DFT results

TiVPd2Si4 in #123 was studied in PBEsol+DMFT, where its largest lasting magnetic moment of any d shell in the paramagnetic regime equals 0.416 μB, its largest unscreened (instantaneous) d-shell local moment equals 1.893 μB and its quasiparticle mass enhancement equals 1.219.
HfSeH2 in R-3m was studied in optB88-vdW, where its me* equals 0.49 mₑ.